## c-ZrO2
LDA results
remark: doubtful: it includes the strain energy of another functional's geometry
enthalpy of formation: -3.8 eV/atom
expt.: ZrO2 (baddeleyite, P21/c): formation enthalpy = -1097.5 kJ/mol (298.15 K)

## WNi (space group P4/mmm)
PET-OMat-S (machine-learned potential) results
enthalpy of formation: 0.1 eV/atom

## Ti3C2Al MAX phase
LDA results
remark: doubtful: it includes the strain energy of another functional's geometry
enthalpy of formation: -0.8 eV/atom

## La1 Nb1 O6 Sr1 Zn1 (space group F-43m, No. 216)
PBEsol results
enthalpy of formation: -2.9 eV/atom